Calculated properties

monoclinic VLiF6 [C2/m], (100) surface plane, 11.3 Å slab | hybrid DFT (HSE06) | calculated band-gap energy 4.7 eV
hexagonal Ru2B3 [P6_3/mmc], bromine on the boron site (6-fold site), 1 of 24 replaced | DFT (r2SCAN) | DOS within ~0.4 eV of EF 0.344 states/eV per atom
orthorhombic WHfO4 [Cmmm], (100) surface plane, 13.5 Å slab | rev-vdW-DF2 (remark: doubtful: it includes the strain energy of another functional's geometry) | γ_surf 1.1 J m⁻²
orthorhombic VTi2Ge6 [C222] | hybrid DFT (HSE06) | DOS within ~0.4 eV of EF 0.313 states/eV per atom